Calculated properties

interstitial H atom near the interface of a Si₃N₄ layer on Si(111), site in a-Si₃N₄ at 0.6 Å from interface no. 1, bound to 1 N in the +1 state and to 1 Si in the -1 state | DFT-HSE06 (remark: one site in one model; one charge is only metastable; its rebonding leaves an atom further out short of a bond; this method missed its lab check; includes rebonding) | energy level above the valence band of silicon for a vertical change of charge state from 0 to +1 -0.03 eV | relaxation energy after the vertical transition from charge 0 to +1 1.65 eV | configuration-coordinate difference ΔQ between the +1 and 0 charge states 5.8 amu^½ Å
reaction Al(CH₃)₂Cl* → Al(CH₃)Cl* + CH₃* on Al/Rh-terminated RhAl(110) precovered with 5.9 Cl per nm², cell cross-section 1.01 nm^2 | rev-vdW-DF2 (remark: this method missed its lab check on clean surfaces' barriers; the barrier may be too high, as the path starts above the reactants' lowest state; the layer rearranges into a higher form than its reference, and a lower one may exist) | TS energy vs. gas-phase reactant -0.64 eV | coverage-induced shift of the transition-state energy from its clean-surface value, both relative to the gas phase 0.98 eV